{"compound": "Ga5Al2P2As5", "space_group": "R3m", "method": "MACE-MPA-0 (machine-learned potential)", "remark": "without LO-TO splitting", "highest zone-center phonon [cm-1]": 358}
{"compound": "Sr2Ca2As2O", "space_group": "Cmm2", "method": "r2SCAN", "volume [Å³/atom]": 25.2}